Computed values

Within r²SCAN+D3(BJ), Y2CI2 (P-3m1) is found to have an elastic tensor component C33 of 43.28 GPa, an elastic tensor component C44 of 8.58 GPa and a Voigt-Reuss-Hill Poisson ratio ν_VRH of 0.255.
Pt2S3Te (P3m1) was studied in r²SCAN+D3(BJ), where its elastic tensor component C33 equals 25.52 GPa, its elastic tensor component C44 equals 25.25 GPa and its Voigt-Reuss-Hill Poisson ratio ν_VRH equals 0.223.
Mo3Sn2W3 (R-3, No. 148) was studied in DFT (PBEsol), where its elastic tensor component C33 equals 371.7 GPa, its elastic tensor component C44 equals 134.4 GPa, its Voigt-Reuss-Hill Poisson ratio ν_VRH equals 0.298, its polycrystalline longitudinal sound velocity equals 5.414 km/s, its polycrystalline transverse sound velocity equals 2.902 km/s and its θD^el equals 380.1 K.
S2SeY4 (R-3m, No. 166) was studied in r²SCAN+rVV10, where its elastic tensor component C33 equals 129.7 GPa, its elastic tensor component C44 equals 42.81 GPa and its Voigt-Reuss-Hill Poisson ratio ν_VRH equals 0.281.
Within DFT-LDA, AlAsHNa (P63mc, No. 186) is found to have an elastic tensor component C33 of 45.77 GPa, an elastic tensor component C44 of 22.83 GPa, a Voigt-Reuss-Hill Poisson ratio ν_VRH of 0.220, a polycrystalline longitudinal sound velocity of 5.110 km/s, a polycrystalline transverse sound velocity of 3.061 km/s and a θD^el of 386.2 K.
MnTa4 (I4/m, No. 87) was studied in DFT (PBEsol), where its elastic tensor component C33 equals 322.0 GPa, its elastic tensor component C44 equals 66.65 GPa, its Voigt-Reuss-Hill Poisson ratio ν_VRH equals 0.367, its polycrystalline longitudinal sound velocity equals 4.402 km/s, its polycrystalline transverse sound velocity equals 2.019 km/s and its θD^el equals 267.7 K.
O6Pb2Zr (P-3m1, No. 164) was studied in DFT (PBEsol), where its elastic tensor component C33 equals 142.5 GPa, its elastic tensor component C44 equals 107.7 GPa, its Voigt-Reuss-Hill Poisson ratio ν_VRH equals 0.327, its polycrystalline longitudinal sound velocity equals 5.074 km/s, its polycrystalline transverse sound velocity equals 2.571 km/s and its θD^el equals 374.1 K.
Within DFT (PBEsol), Ac2O4Zn (I4/mmm, No. 139) is found to have an elastic tensor component C33 of 243.6 GPa, an elastic tensor component C44 of 66.15 GPa, a Voigt-Reuss-Hill Poisson ratio ν_VRH of 0.304, a polycrystalline longitudinal sound velocity of 4.988 km/s, a polycrystalline transverse sound velocity of 2.645 km/s and a θD^el of 360.1 K.
Nb3Zn2 (I4/mmm, No. 139) was studied in DFT (PBEsol), where its elastic tensor component C33 equals 194.6 GPa, its elastic tensor component C44 equals 5.76 GPa and its Voigt-Reuss-Hill Poisson ratio ν_VRH equals 0.435.
Within DFT (PBEsol), NSc2YZn (P4/mmm, No. 123) is found to have an elastic tensor component C33 of 222.1 GPa, an elastic tensor component C44 of 68.87 GPa, a Voigt-Reuss-Hill Poisson ratio ν_VRH of 0.224, a polycrystalline longitudinal sound velocity of 6.406 km/s, a polycrystalline transverse sound velocity of 3.821 km/s and a θD^el of 480.6 K.
Within HSEsol, Nb4AlGeC2 (P-6m2) is found to have an elastic tensor component C33 of 321.6 GPa, an elastic tensor component C44 of 177.4 GPa, a Voigt-Reuss-Hill Poisson ratio ν_VRH of 0.251, a polycrystalline longitudinal sound velocity of 7.164 km/s, a polycrystalline transverse sound velocity of 4.132 km/s and a θD^el of 566.3 K.
Cu5PdNi2 (I4/mmm) was studied in DFT (PBEsol), where its elastic tensor component C33 equals 230.7 GPa, its elastic tensor component C44 equals 105.6 GPa, its Voigt-Reuss-Hill Poisson ratio ν_VRH equals 0.343, its polycrystalline longitudinal sound velocity equals 5.316 km/s, its polycrystalline transverse sound velocity equals 2.600 km/s and its θD^el equals 385.3 K.